Simulation summary

When the gas-phase oxidative addition Rh(hfac)(CO) + HI -> RhH(hfac)I(CO) (hfac = hexafluoroacetylacetonate) (hfac: hexafluoroacetylacetonate) is calculated with r²SCAN-D4//ωB97X-D3(BJ) (remark: the same calculation in ωB97M-V missed its lab check on transition metals' reaction enthalpies), the molar reaction enthalpy Δ$_{r}$H at T = 298 K is -177.8 kJ/mol.
When the gas-phase ligand exchange Ta((CH3)3CN)(N(CH3)2)3 + SiH2I2 → Ta((CH3)3CN)(N(CH3)2)2I + SiH2IN(CH3)2 is calculated with r²SCAN-D4//ωB97X-D3(BJ) (remark: not checked against measurements), the molar reaction enthalpy Δ$_{r}$H at T = 298 K is -84.0 kJ/mol.
When the vapor-phase ligand metathesis of SnCl$_{2}$ with SiH(CH$_{3}$)$_{3}$ giving SnHCl and SiCl(CH$_{3}$)$_{3}$ is calculated with ωB97M-V//ωB97X-D3(BJ) (remark: not checked against measurements), the molar reaction enthalpy Δ$_{r}$H at T = 298 K is 30.7 kJ/mol, the ΔG$_{rxn}$ (100 °C, 1 bar) is 30.7 kJ/mol, the ΔG$_{rxn}$ (200 °C, 1 bar) is 30.5 kJ/mol, the ΔG$_{rxn}$ (300 °C, 1 bar) is 30.2 kJ/mol and the ΔG$_{rxn}$ (400 °C, 1 bar) is 29.9 kJ/mol.
We ran r²SCAN-D4//ωB97X-D3(BJ) on the gas-phase oxidative addition IrCl3 + CH3OH → IrH(CH3O)Cl3 (remark: the same calculation in ωB97M-V missed its lab check on transition metals' reaction enthalpies; strong spin-orbit coupling is left out) and found that its molar reaction enthalpy Δ$_{r}$H at T = 298 K is -71.0 kJ/mol.
We ran PW6B95-D3(BJ)//ωB97X-D3(BJ) on the gas-phase protolysis IrF6 + CH3SH → Ir(CH3S)F5 + HF (remark: the same calculation in ωB97M-V missed its lab check on transition metals' reaction enthalpies; spin-contaminated; a ground state's spin is unsure; strong spin-orbit coupling is left out) and found that its molar reaction enthalpy Δ$_{r}$H at T = 298 K is -121.2 kJ/mol.
When the vapor-phase conversion of PtCl2(CO)2 into PtH(SiCl3)Cl2(CO)2 via SiHCl3 oxidative addition is calculated with PBE0-D3(BJ)//ωB97X-D3(BJ) (remark: the same calculation in ωB97M-V missed its lab check on transition metals' reaction enthalpies), the molar reaction enthalpy Δ$_{r}$H at T = 298 K is 32.6 kJ/mol.
We ran r²SCAN-D4//ωB97X-D3(BJ) on the gas-phase oxidative addition Cu(hfac) + NH3 → CuH(hfac)(NH2) (hfac: hexafluoroacetylacetonate) (remark: the same calculation in ωB97M-V missed its lab check on transition metals' reaction enthalpies; a species has a lower, rearranged form; a species is a high-lying triplet, not what would really form) and found that its molar reaction enthalpy Δ$_{r}$H at T = 298 K is 139.9 kJ/mol.
We ran PBE0-D3(BJ)//ωB97X-D3(BJ) on the gas-phase ligand exchange SiH2I2 + SiCl(CH3)3 → SiH2ClI + SiI(CH3)3 (remark: not checked against measurements) and found that its molar reaction enthalpy Δ$_{r}$H at T = 298 K is 2.9 kJ/mol.